Calculated properties

At the PET-OMAD level, Sr2PI in R-3m shows a thermal pressure coefficient at 300 K from a machine-learning potential of 1.89 MPa/K.